Zr2N2S (P63/mmc), +3% uniaxial strain along [1-100] | DFT (PBEsol) | hole effective mass (harmonic mean over directions): 0.462 mₑ
GeSiO₄ (C2), +1.6% biaxial strain in the (001) plane, other dimensions held | DFT (PBE) (remark: doubtful) | hole effective mass (harmonic mean over directions): 3.328 mₑ
LaScO3 (P3m1) | DFT (PBE) | hole effective mass (harmonic mean over directions): 1.925 mₑ
SnZnS₂ (P6̄m2), on the lattice of PbZnS2 | DFT-LDA (remark: doubtful) | hole effective mass (harmonic mean over directions): 0.665 mₑ
cubic BaZrO₃ (Pm3̄m) | GLLB-SC (remark: doubtful) | hole effective mass (harmonic mean over directions): 1.496 mₑ
InGaO₃ (Cm), -1.5% uniaxial strain along [010] | PBE+D3 (remark: doubtful) | hole effective mass (harmonic mean over directions): 2.389 mₑ
Ge2SSe (Pmn21), +1.6% biaxial strain in the (010) plane | rev-vdW-DF2 (remark: doubtful) | hole effective mass (harmonic mean over directions): 0.397 mₑ
Zn₄GeSiO₈ (I4̄), -1% uniaxial strain along [110] | PBEsol+D3 (remark: doubtful) | hole effective mass (harmonic mean over directions): 3.323 mₑ
GeSi3O8 (Pmmm) | SCAN | hole effective mass (harmonic mean over directions): 1.264 mₑ
ScAlO3 (R32), +1% uniaxial strain along [0001] | DFT (PBEsol) (remark: doubtful) | hole effective mass (harmonic mean over directions): 1.711 mₑ
Na₂KTlF₆ (Fm3̄m) | PBE+U | hole effective mass (harmonic mean over directions): 1.872 mₑ
H2Sb2TiO6 (P-3m1), on the lattice of H2Sb2ZrO6 | PBE+D3(BJ) (remark: doubtful) | hole effective mass (harmonic mean over directions): 2.576 mₑ